tetragonal AuRu₂Y₃ [P4/mmm, No. 123], (110) slab, 7.2 Å slab | DFT (LDA) (remark: doubtful: it includes the strain energy of another functional's geometry) | surface energy 1.80 J/m2
tetragonal Ga₂Pt₂Ca [I4/mmm, No. 139], (100) slab, 4.1 Å slab | DFT-HSE06 (remark: doubtful: it includes the strain energy of another functional's geometry) | surface energy 1.08 J/m2
tetragonal NbK₂FrO₄ [I-42m, No. 121], (100) slab, 9.7 Å slab | DFT-PBEsol | surface energy 0.37 J/m2
monoclinic RuSbAs [P2₁/c, No. 14], (010) slab, 9.6 Å slab | MACE-MPA-0 (machine-learned potential) | surface energy 1.05 J/m2
monoclinic Ni₂Co₃Ru₂ [Cm, No. 8], (010) slab, 3.6 Å slab | MACE-MPA-0 (machine-learned potential) | surface energy 2.34 J/m2
tetragonal SnRu₅Hf₄ [P4/mmm, No. 123], (110) slab, 9.1 Å slab | MACE-MPA-0 (machine-learned potential) | surface energy 1.79 J/m2
trigonal Hf₂N [P-3m1, No. 164], (10-10) slab, 16.7 Å slab | DFT-r2SCAN | surface energy 2.78 J/m2
hexagonal Pd₂Ca₆Ge [P-62m, No. 189], (10-10) slab, 20.1 Å slab | DFT-HSE06 (remark: doubtful: it includes the strain energy of another functional's geometry) | surface energy 0.56 J/m2
orthorhombic Ga₈Cu₃Pd₂ [Cmmm, No. 65], (010) slab, 6.1 Å slab | PET-OMat-S (machine-learned potential) | surface energy 0.91 J/m2
LaTaO4 [I41/a], (101) surface, 9.7 Å film | DFT-HSE06 | surface energy 0.94 J/m2
CsSnFBr2 [P21/m], (010) surface, 13.1 Å film | optB88-vdW (remark: doubtful: it includes the strain energy of another functional's geometry) | surface energy 0.38 J/m2
In3Al2N2P3 [Imm2], (100) surface, 7.5 Å film | DFT-r2SCAN | surface energy 0.83 J/m2